Calculated properties

[PBEsol on r²SCAN geometries] Cl-terminated Si(100)-(2×1) (one Cl per dimer atom), one impact of a neutral 50 eV Ar atom, incident along the normal, aimed at a point 0.1 Å from the highest atom, which is Cl, on a line that passes 0.10 Å from Cl 1.9 Å above the top and 0.67 Å from Si at the top, slab at 0 K (remark: not checked against measurements; not converged with the k-mesh; one trajectory, not a mean): post-impact energy of the relaxed slab and all species leaving it, kinetic energy excluded, with respect to the original slab and the isolated projectile = 8.72 eV